formula & system & functional & remark & infrared intensity (per cell, field normal to the surface) [km/mol] \\
\hline
α-cristobalite SiO2(101) slab bearing 4.9 single silanols (≡Si-OH) per square nanometer of surface & band of the bend of CH bonded to two O (mixed with the O-C stretch of CH bonded to two O; the higher in wavenumber of 2 such; one mode per cell) at the reacting site after the step O-HfCl3* + HCOOH → O-HfCl2(O2CH)* + HCl (earlier: HfCl4 binds at O-H and loses Cl as HCl), 1.6 nm² supercell & r²SCAN+rVV10 & not checked against measurements; the product may have lower forms & 64 \\
Si (001) (2×1 phase, H-capped elsewhere) & band of the twist of GeH2 bonded to two Ge (one mode per cell) at the reacting site after the step Ge2H6(g) → Ge2H5* + H* (at the two atoms of one dimer (bare Si and bare Ge)), 2.4 nm² supercell & rev-vdW-DF2 & not checked against measurements; the product may have lower forms & 12 \\